Crystal & Case & Functional & Remark & Result \\
\hline
clean Mo(110) + 3.6 Br/nm² & recoil ejection of Br from the surface, kick along the outward normal to the Br atom, which has 3 Br-Mo bonds to the surface and is outermost, 0.84 nm² cell at 0 K & PBEsol on r2SCAN geometries & the same calculation in r2SCAN missed its lab check on differences between elements' cohesive energies & unrelaxed removal energy of neutral Br (all atoms fixed) 4.42 eV \\
initially clean Ge(100)-p(2×2) (asymmetric dimers) with 0.8 HBr/nm² added & recoil ejection of GeBr from the surface, kick along the outward normal to the group GeBr as a whole, which has 3 Ge-Ge bonds to the surface and whose Ge lies 2.23 Å below the highest atom, 1.28 nm² cell at 0 K & RPBE on r2SCAN geometries & the same calculation in r2SCAN missed its lab check on differences between elements' cohesive energies & single-point removal energy of neutral GeBr with no geometry optimization 3.93 eV \\
Si(100)-(2×1) where each dimer bears one OH on one atom and one H on the other, the OH all on the same side of the row & recoil ejection of H from the surface, kick along the outward normal to the H atom, which has 1 H-Si bond to the surface and lies 0.64 Å below the highest atom, 1.18 nm² cell at 0 K & r2SCAN+rVV10 on r2SCAN geometries & the same calculation in r2SCAN missed its lab check on differences between elements' cohesive energies & unrelaxed removal energy of neutral H (all atoms fixed) 3.50 eV \\
H-terminated Si$_{0.5}$Ge$_{0.5}$(100)-(2×1), one H per dimer atom, with F replacing H at 4.9 nm⁻² & recoil ejection of Ge from the surface, kick along the outward normal to the Ge atom, which has 2 Ge-Si and 1 Ge-Ge bonds to the surface and lies 2.62 Å below the highest atom, 1.22 nm² cell at 0 K & RPBE on r2SCAN geometries & not checked against measurements & unrelaxed removal energy of neutral Ge (all atoms fixed) 4.99 eV \\
bare β-Si$_3$N$_4$(10$\bar{1}$0) after 2 N → 3 O substitution at 0.8 nm⁻² & recoil ejection of SiO from the surface, kick along the outward normal to the group SiO as a whole with ligands that it shared with its neighbours, which has 3 Si-N and 1 O-Si bonds to the surface and whose Si lies 1.21 Å below the highest atom, 1.32 nm² cell at 0 K & PBEsol on r2SCAN geometries & not checked against measurements & single-point removal energy of neutral SiO with no geometry optimization 11.67 eV \\
initially bare cubic TaN(100), then modified (N replaced by O: 5.2 per nm²) & recoil ejection of N from the surface, kick along the outward normal to the N atom, which has 4 N-Ta bonds to the surface and lies 2.38 Å below the highest atom, 0.77 nm² cell at 0 K & DFT (r2SCAN) & not checked against measurements; r2SCAN probably overstates the slab's magnetism & unrelaxed removal energy of neutral N (all atoms fixed) 8.66 eV \\
initially bare monoclinic ZrO2(-111), then modified (O replaced by 2 Br: 5.3 per nm²) & recoil ejection of ZrBr2 from the surface, kick along the outward normal to the group ZrBr2 as a whole, which has 2 Zr-O and 2 Zr-Br bonds to the surface and whose Zr lies 1.93 Å below the highest atom, 1.33 nm² cell at 0 K & RPBE on r2SCAN geometries & not checked against measurements & single-point removal energy of neutral ZrBr$_2$ with no geometry optimization 9.38 eV \\
monolayer of MoS2, then modified (S replaced by Cl: 1.4 per nm²) & recoil ejection of Cl from the surface, kick along the outward normal to the Cl atom, which has 3 Cl-Mo bonds to the surface and is outermost, 1.40 nm² cell at 0 K & r2SCAN+rVV10 on r2SCAN geometries & not checked against measurements & unrelaxed removal energy of neutral Cl (all atoms fixed) 3.17 eV \\
hydroxylated monoclinic HfO2(001), with 7.6 bridging OH per nm², then modified (OH replaced by F: 0.9 per nm²) & recoil ejection of HfF from the surface, kick along the outward normal to the group HfF as a whole with ligands that it shared with its neighbours, which has 5 Hf-O and 1 F-Hf bonds to the surface and whose Hf lies 1.75 Å below the highest atom, 1.06 nm² cell at 0 K & DFT (r2SCAN) & not checked against measurements & single-point removal energy of neutral HfF with no geometry optimization 20.53 eV \\